Computed values

A (100)-oriented surface of monoclinic Co<sub>2</sub>Cu<sub>5</sub> [C2/m] (8.2 Å thick) was studied in vdW-DF-cx, where its work function equals 4.67 eV.

Within rev-vdW-DF2, Mn substituting for Ni in TiRuNiAl [F-43m] (1 in 8) (remark: doubtful: it includes the strain energy of another functional's geometry) is found to have a substitution energy of -0.17 eV.

Within MS-B86bl, orthorhombic BaInGaO<sub>4</sub> [Imma] is found to have a volume of 15.0 Å³ per atom.

Vanadium substituting for hafnium in monoclinic Hf<sub>2</sub>Zr<sub>3</sub>TiN<sub>6</sub> [C2/m] (1-in-6 replacement) was studied in PBEsol+DMFT, where its largest lasting moment of a d shell in the paramagnet equals 1.645 μB and its largest instantaneous moment of a d shell equals 2.286 μB.